At the DFT (r2SCAN) level, Pd incorporated on the Al sublattice (PdAl) in Al$_7$ScN$_8$ (Cm) (an ordered alloy, on the 2a site with 4 N neighbours at a mean 1.91 Å) (remark: the spin is unsure) shows a local moment on the Pd atom (charge -2, in its PAW sphere) of 0.60 μB.